r2SCAN+rVV10 predicts that (cyclopentadienyl)indium adsorbed on OH-terminated amorphous SiO2 (4.1 OH nm⁻²) (in-plane cell area 1.45 nm²) (remark: not checked against measurements; one patch of a glass that a learned potential made; the reference surface relaxed to a lower form; the slab has a lower form) has a molecular adsorption energy, E(surface + molecule) − E(surface) − E(molecule) of -0.85 eV.